DFT results

- orthorhombic K₂CuNbSe₄ (Fddd, orthorhombic), (100) surface plane, 7.1 Å film: r²SCAN (remark: doubtful: a missing or small moment may come from starting with too little spin, or none) surface formation energy 0.94 J m⁻²